Simulation summary

a-InGaZnO4 model prepared by cooling at 3 K/ps, 13 O atoms (those within 4 Å of the defect) at an O vacancy holding one H (charge +1; as H on metal; the missing O was bonded to 1 In, 1 Ga and 2 Zn; nearest metals Zn at 1.7 Å, Zn at 1.8 Å, Ga at 2.1 Å, In at 3.0 Å and Zn at 3.2 Å)
functional: DFT (r2SCAN)
remark: not checked against measurements; a learned potential made the glass; includes a lasting rearrangement of the glass; without the cell's charged background, about 0.2 eV higher per unit of positive charge
mean O 1s ΔBE (initial state, same atoms, defective minus defect-free): 0.11 eV